Computed values

## amorphous Al$_2$O$_3$ bearing 7.2 OH groups per square nanometer, surface Al atom (bonded to 4 O, and to C of the adsorbate; 1.5 Å below the adsorbate-free surface's top heavy atom) beside reacted AlMe3 (split into C2H6Al (on O) and CH3 (on Al)), 0.90 nm⁻² coverage
PBEsol ΔSCF on r2SCAN+rVV10 geometries results
remark: its lab check passed, but had no case like this; one small patch, and a learned potential made the glass; the surface is metastable, as it has a lower form; its calibration, in a metal, may not carry over; other products may be lower
Al 2p3/2 XPS binding energy referred to the vacuum level of the surface before adsorption and calibrated to a single measured peak: 78.70 eV